When SiH2I2* dissociation to SiHI2* and H* on the Co/Si-terminated CoSi(100) surface at a preadsorbed PF3 coverage of 4.3 nm⁻² (1.17 nm² cell) is calculated with optB88-vdW//rev-vdW-DF2 (remark: not checked against measurements), the reaction energy with each species adsorbed separately is 0.03 eV.